Simulation summary

chalcopyrite Ga$_{0.5}$Al$_{0.5}$N (biaxially strained by +1.6% in the (100) plane) was studied in MS-B86bl, where its E(ε) − E(0) equals 5.042 meV atom⁻¹ and its avg. in-plane stress (+ = tension) equals 3.710 GPa. Within EAM (force field), WPd$_2$Ag (space group No. 123) (biaxially strained by +1.5% in the (001) plane) (remark: without LO-TO splitting) is found to have a top zone-centre optical mode of 188 cm^-1. Within DFT (PBEsol), La4SnSe3 (space group I4/mmm) is found to have an incompressibility of 68 GPa. WReS$_3$Te (space group No. 156) (+3.38% shear deformation between [0001] and [1-100]) was studied in DFT-LDA, where its D(E) averaged from about 0.2 eV below to about 0.2 eV above E$_F$ equals 0.385 states/eV per atom. Within DFT (PBEsol), K2HgSnSSe3 (space group Cm) (remark: doubtful) is found to have an ε$_s$ of 11.6. MoP (molybdenum monophosphide) (space group No. 63) was studied in rev-vdW-DF2 (remark: doubtful: it includes the strain energy of another functional's geometry), where its formation energy per atom equals -0.38 eV/atom. ordered Mg$_{0.25}$Cd$_{0.75}$Se$_{0.25}$Te$_{0.75}$ (space group No. 6) was studied in r2SCAN meta-GGA (remark: without LO-TO splitting), where its top zone-centre optical mode equals 267 cm^-1. Sr$_3$P$_2$ (tristrontium diphosphide) (space group No. 12) was studied in DFT (PBEsol) (remark: doubtful), where its directional harmonic mean hole mass ⟨1/m$_h$*⟩⁻¹ equals 0.807 m₀. Within r2SCAN meta-GGA, V$_6$WSn (space group No. 200) (using the V$_6$WGe cell parameters) is found to have a D(E) averaged from about 0.2 eV below to about 0.2 eV above E$_F$ of 0.729 states/eV per atom. AgCuAsO$_4$ (space group No. 82) was studied in r2SCAN-L, where its magnetic moment per atom equals 0.14 μ_B/atom. Heusler HfPd$_2$In was studied in HSE06 hybrid DFT, where its C$_{44}$ equals 72.15 GPa and its Poisson's ratio (Voigt–Reuss–Hill average) equals 0.370. CuHf$_2$As$_3$ (space group No. 115) was studied in r2SCAN+SOC, where its cell volume per atom equals 18.0 Å^3/atom. ordered SnSe$_{1.75}$S$_{0.25}$ (space group No. 160) was studied in SCAN+rVV10, where its cell volume per atom equals 26.4 Å^3/atom. TaTiMo$_{10}$ (space group No. 2) was studied in SOGGA (remark: doubtful: it includes the strain energy of another functional's geometry), where its formation energy per atom equals -0.10 eV/atom. ordered BaZn$_{1.5}$Cd$_{0.5}$O$_3$ (space group No. 5) was studied in r2SCAN meta-GGA, where its direction-averaged optical dielectric constant equals 4.480 and its mean long-wavelength refractive index equals 2.117. BaCu$_2$TiS$_3$Se (space group No. 1) was studied in PET-MAD-S 1.6 (machine-learned potential) (remark: without LO-TO splitting), where its top zone-centre optical mode equals 422 cm^-1.